β-Ga2O3 [C2/m], Li on Ga's site next to Ti on Ga's site, charge 0, spin 1/2, on the Ga site with 4 O at a mean 1.84 Å and the Ga site with 6 O at a mean 2.00 Å, about C1 symmetry; PBEsol on HSE06 geometries; combined contribution of all gallium atoms to the net spin magnetisation: -0.02 electrons; combined contribution of all lithium atoms to the net spin magnetisation: 0.00 electrons; combined contribution of all oxygen atoms to the net spin magnetisation: 1.02 electrons; combined contribution of all titanium atoms to the net spin magnetisation: 0.00 electrons
monoclinic ZrO₂ [P2₁/c], pair made of substitutional gallium on the zirconium site and substitutional tantalum on the zirconium site (GaZr–TaZr), q = +1, S = 1/2, approximately C1 symmetry; HSE06 (remark: a lower, rearranged state exists); combined contribution of all gallium atoms to the net spin magnetisation: -0.01 electrons; combined contribution of all oxygen atoms to the net spin magnetisation: 1.03 electrons; combined contribution of all tantalum atoms to the net spin magnetisation: 0.00 electrons; combined contribution of all zirconium atoms to the net spin magnetisation: -0.03 electrons